PET-OMAD-S (machine-learned potential) gives Mg3S2Se (Immm) a cell volume per atom of 18.3 A^3/atom.
LDA predicts that an intermetallic V7Sn(100) slab (I4/mmm) (slab thickness = 8.5 Å) has a work function φ of 4.90 eV.
r²SCAN+rVV10 predicts that a neutral Sc vacancy (next to 10 Cu and 8 Ni) in Sc2Ni5Cu5 (Pmmm) (24-atom cell) has a N(E) within ~0.4 eV of E_F of 0.729 states/eV per atom.
r²SCAN predicts that substitutional Pb on the In site (Pb_In) (next to 1 As and 3 Sb) in InAlAsSb (R3m) (on 1 of 8 sublattice sites) has a lattice parameter a of 4.350 Å, a unit-cell edge length c of 42.93 Å, an average bond length at the dopant site (4 nearest neighbors) of 2.845 Å and a change in average atomic volume of 1.292 %.